Within GGA-PBE, tetragonal IrCoAl₂ (space group #123) (+1% [110] uniaxial strain) is found to have a magnetization M of 0.07 Bohr magnetons per atom. orthorhombic V₂Ga₄O₉ (space group #55) was studied in PBE+U, where its magnetization M equals 0.27 Bohr magnetons per atom. tetragonal CoPtAl₂ (space group #123) (at 6 GPa) was studied in TPSS, where its magnetization M equals 0.19 Bohr magnetons per atom. Within r²SCAN, monoclinic NaCrSn₂O₆ (space group #15) is found to have a magnetization M of 0.30 Bohr magnetons per atom. trigonal Fe₅Co (space group #164) was studied in GGA-PBE, where its magnetization M equals 1.54 Bohr magnetons per atom. orthorhombic ZnMnTe₂ (space group #47) (biaxially strained by +0.75% in the (010) plane) was studied in GGA-PBE, where its magnetization M equals 0.00 Bohr magnetons per atom. cubic VGe₃ (space group #223) was studied in r²SCAN+rVV10, where its magnetization M equals 0.49 Bohr magnetons per atom. Within GGA-PBE, orthorhombic Y₂CrB₆C₄ (space group #55) is found to have a magnetization M of 0.00 Bohr magnetons per atom.